{"formula": "rutile GeO₂", "case": "point defect Cd_Ge, charge -1, spin 1/2, about D2h symmetry, nucleus: Ge with 6 O at 1.83 to 1.93 Å, 2.92 Å from the atom with the most spin, mean of 2 alike", "xc": "PBEsol on HSE06 geometries", "quadrupole coupling eQVzz/h of ⁷³Ge [MHz]": -26.9, "net spin on the atom (in its Voronoi cell) [electrons]": -0.001}